Simulation summary

tetragonal SrTiO3 in I4/mcm, Co on Ti's site, charge -1, spin 2, about C1 symmetry, nucleus: Ti with 6 O at 1.87 to 2.04 Å, 3.88 Å from the atom with the most spin
functional: r²SCAN on HSE06 geometries
remark: not checked against measurements; the ground state is unsure; some of the distortion may be the host's own
quadrupole coupling eQVzz/h of ⁴⁷Ti: -13.7 MHz